Calculated properties

HfO2/SiO2 on strained Si0.75Ge0.25(001) lattice-matched in plane to Si, Si vacancy with added 3 H (charge 0; spin moment 1 μB; 2.9 Å into the Si0.75Ge0.25 from the Si0.75Ge0.25/SiO2 interface at the channel's upper face; nearest its centre are H at 1.0 Å, H at 1.2 Å and H at 1.2 Å) in a stack
functional: PBEsol on HSE06 geometries
remark: atoms' shifts narrowly missed their lab check; one small model of the interface; the alloy is an ordered stand-in
initial-state Ge 2p binding-energy shift caused by the defect (one atom 4.6 Å from the defect's centre): 0.01 eV
initial-state O 1s binding-energy shift caused by the defect (one atom 4.6 Å from the defect's centre): 0.00 eV
initial-state Si 2p binding-energy shift caused by the defect (one atom 4.8 Å from the defect's centre): -0.01 eV